Computed values

- amorphous indium gallium zinc oxide with an atomic ratio of In:Ga:Zn = 5:1:6, O atom (bonded to 1 In, 1 Ga and 1 Zn; 2.83 Å from the defect) at an O vacancy holding two H (charge +2; as one H on metal and a hydroxyl; the missing O was bonded to 4 Zn; nearest metals Zn at 1.9 Å, Zn at 1.9 Å, Zn at 2.0 Å, Zn at 2.0 Å and Ga at 3.6 Å): LAK on r2SCAN geometries (remark: such values missed their lab check; a learned potential made the glass) C_Q(¹⁷O) 4.47 MHz
- amorphous gallium-zinc oxide (1:5 Ga:Zn), O atom (bonded to 2 Ga and 1 Zn; 2.95 Å from the defect) at interstitial H (charge -1; as H on metal; nearest metals Zn at 1.5 Å, Zn at 2.0 Å, Zn at 2.7 Å, Zn at 2.8 Å and Zn at 3.0 Å): HSE06 on r2SCAN geometries (remark: such values missed their lab check; a learned potential made the glass; usually not the lowest form at this charge) C_Q(¹⁷O) 5.37 MHz
- amorphous indium-gallium oxide (3:1 In:Ga), O atom (bonded to 2 In and 1 Ga; 2.72 Å from the defect) at interstitial H (charge -1; as a hydroxyl; nearest metals Ga at 2.3 Å, In at 2.6 Å, In at 2.8 Å, Ga at 3.0 Å and In at 3.3 Å): HSE06 on r2SCAN geometries (remark: such values missed their lab check; a learned potential made the glass; the structure isn't a minimum in HSE06; it may ionize in a larger cell; metals trap two of the electrons, and in HSE06 such forms are almost never as stable as charge +1; includes a lasting rearrangement of the glass) C_Q(¹⁷O) 5.13 MHz
- amorphous indium gallium zinc oxide with an atomic ratio of In:Ga:Zn = 1:1:2, O atom (bonded to 2 In and 1 Ga at 1.87 to 2.16 Å), melt-quench model no. 8, without defects: LAK on r2SCAN geometries (remark: such values missed their lab check; a learned potential made the glass) C_Q(¹⁷O) 4.77 MHz